Ga on Al's site near the interface of amorphous Al2O3 on amorphous In3GaZn2O8, 4.4 Å into the amorphous Al2O3 from interface 2, at a site bonded to 5 O by TASK (remark: one site in one model; shallow levels aren't counted) → Fermi-level-independent charge state in the band gap of amorphous In3GaZn2O8 0.00 e